r2SCAN+D3(BJ) run on sulfur(IV) oxide (Aea2), at 6 GPa finished: hole mass (harmonic mean over directions) = 1.385 m_e